Calculated properties

At the r2SCAN with half a core hole level, an O atom (neighbours Ga at 1.94 Å (which has 5 O), Zn at 1.97 Å (4 O), Zn at 2.09 Å (4 O), In at 2.16 Å (5 O)) in InGaZnO₄ in a low-density amorphous state at 5.24 g/cm³ (undefected host, quenched structure no. 1, broadening width 1 eV, energies corrected to reproduce the experimental peak in ZnO) (remark: such values missed their lab check; a learned potential made the glass) shows an O K-edge onset energy (σ = 0.25 Mb) of 531.80 eV, a centroid energy of the O K-edge absorption spectrum between 528 and 548 eV of 539.13 eV, an energy of the 1st of 3 peaks in the oxygen K-edge X-ray absorption spectrum of 534.3 eV, an O K-edge photoabsorption peak location (no. 2 of 3) of 537.2 eV and a hν at O K-edge XAS peak 3 of 3 of 541.6 eV.